Simulation summary

At the LC-ωPBE level, a near-interface Si dangling bond with two O and one Si back-bonds at SiO<sub>2</sub> on Si(111) (1.4 Å into the amorphous SiO2 from interface 1, total charge 0, reaction: Si• + H2O → Si-OH + H) (remark: one path at one site in one model; the bonds that change differ from those named; the released atom ends up bonded, not free; an end point may not be fully relaxed; the path dips below its end; only one step of a longer route, starting from an intermediate; not checked against measurements) shows a FS energy referenced to the separated reactants, neutral dangling bond and gas-phase H<sub>2</sub>O of -0.96 eV.